Calculated properties

When the (001) Pt5GaAs surface (P4/mmm) is calculated with DFT-r2SCAN (remark: on (001), next to Pt), the energy of the H2S dissociation transition state with the r2SCAN functional is -0.38 eV.